Task: estimate the HSE06 ΔSCF on r2SCAN+rVV10 geometries result for a Sc atom (bonded to 15 C) of gaseous tris(methylcyclopentadienyl)scandium (Sc(MeCp)3) (isolated molecule) (remark: its lab check passed, but lacked some of these elements; less sure for a transition metal in a compound).
Answer: core-level Sc 2p3/2 binding-energy shift (relative to Sc bonded to 15 C in gaseous ScCp3) -0.36 eV